{"compound": "Li2TaNbO6", "space_group": "Pmm2", "method": "r²SCAN", "volume [Å^3/atom]": 12.3}
{"compound": "orthorhombic Ta2NbAl9", "space_group": "Fmmm, no. 69", "system": "[001] axis strained uniaxially by -0.8%", "method": "PBE", "volume [Å^3/atom]": 15.9}